Computed values

the study of a defect (r2SCAN, against HSE06's band edges) run on AgHg2AlS4 in I-42m, interstitial Cu finished: defect's formation energy in mid-gap, under the growth that favours it = 0.35 eV, interstitial's formation energy in mid-gap, from its element = 0.11 eV
the study of a defect (r2SCAN+rVV10, against HSE06's band edges) run on tellurium-I, interstitial Ni atom (Ni(i)) finished: defect's formation energy in mid-gap, under the growth that favours it = 1.31 eV, interstitial's formation energy in mid-gap, from its element = 0.58 eV
the study of a defect (r2SCAN+rVV10, against HSE06's band edges) run on ordered Hg0.5Cd0.5Te0.5S0.5 in R3m, interstitial Ni atom (Ni(i)) finished: defect's formation energy in mid-gap, under the growth that favours it = 1.21 eV, interstitial's formation energy in mid-gap, from its element = 1.04 eV
the study of a defect (r2SCAN, against HSE06's band edges) run on zinc monoxide (ZnO), Cu substitutional on Zn (Cu(Zn)) finished: defect's formation energy in mid-gap, under the growth that favours it = 0.87 eV
the study of a defect (r2SCAN, against HSE06's band edges) run on Ti3SnO8 in Immm, Cu substitutional on Sn (Cu(Sn)) finished: defect's formation energy in mid-gap, under the growth that favours it = 0.99 eV, defect's formation energy in mid-gap on its cheapest site, under the growth that favours it = 0.99 eV
the study of a defect (r2SCAN+rVV10, against HSE06's band edges) run on anti-PbCl2-type dicesium selenide, interstitial H atom (H(i)) finished: defect's formation energy in mid-gap, under the growth that favours it = 1.46 eV
the study of a defect (r2SCAN+rVV10, against HSE06's band edges) run on ordered Mg0.2Cd0.8Se in I-4, interstitial O atom (O(i)) finished: defect's formation energy in mid-gap, under the growth that favours it = 2.84 eV, interstitial's formation energy in mid-gap, from its element = -0.34 eV
the study of a defect (r2SCAN, against HSE06's band edges) run on ordered Mg0.5Hg0.5SiAs2 in I-4, interstitial H atom (H(i)) finished: defect's formation energy in mid-gap, under the growth that favours it = 1.39 eV